DFT results

- PtNiGe2 [Pmn21], -2% uniaxial strain along [010]: PET-OMat-S (machine-learned potential) average volume per atom 15.5 Å³ per atom
- Ga4AsN3 [P-43m]: PET-OMAD-S (machine-learned potential) average volume per atom 13.8 Å³ per atom